Q: What does PBEsol+DMFT give for Ti₂WHfO₈(010) surface (Cmmm) (10.0 Å film)?
A: The maximum dynamically screened moment of a d shell in the paramagnetic state is 0.499 μB, the largest instantaneous d-shell moment m_inst is 1.357 μB and the quasiparticle mass enhancement is 1.584.

Q: What does HSE06 hybrid DFT give for a neutral W-on-Ta antisite defect (W_Ta) (6-fold site) in WTaS₃Te (P1) (24-atom cell)?
A: The D(E) averaged from about 0.4 eV below to about 0.4 eV above E_F is 0.285 states/eV per atom.

Task: estimate the DD-r²SCANH+SOC result for Fr3HBr2 (P-3m1).
Answer: computed electronic band gap 5.05 eV

Q: What does DFT-LDA give for L21 SnCuRh₂(110) surface (8.7 Å film)?
A: The E_vac − E_F is 5.03 eV.